Computed values

crystal  space group  functional  isochoric specific heat at 298 K [J/(g K)]
In2Sr2O5  C2/m, No. 12  r2SCAN meta-GGA  0.391
Li4As2O7 (lithium diarsenate)  P-1, No. 2  r2SCAN meta-GGA  0.780
AgSiBO4  I-4  r2SCAN meta-GGA  0.510
In2MnSeS3  P1, No. 1  r²SCAN+rVV10  0.350
Al5C3N  P63mc, No. 186  r2SCAN meta-GGA  0.785
RbNF6  R-3  r2SCAN meta-GGA  0.739
ZrTl2S3  P21/m, No. 11  r²SCAN+rVV10  0.237
LaCaAsTe  R3m, No. 160  r²SCAN+rVV10  0.253
MnLa6Ge2S14  P3, No. 143  r2SCAN meta-GGA  0.356
AuAsS  Pca21, No. 29  r²SCAN+rVV10  0.227
ThTi2O6 (thorium titanate)  C2/c, No. 15  r2SCAN meta-GGA  0.402
RhTbSr3O6  R-3c, No. 167  r2SCAN meta-GGA  0.368
La5Y3O12  I212121  r2SCAN meta-GGA  0.367
AlMg2AgS4  I-42m, No. 121  r2SCAN meta-GGA  0.560
delafossite copper scandium oxide  R-3m, No. 166  r2SCAN meta-GGA  0.556
Zr2MoO4(PO4)2  Pbcn  r2SCAN meta-GGA  0.542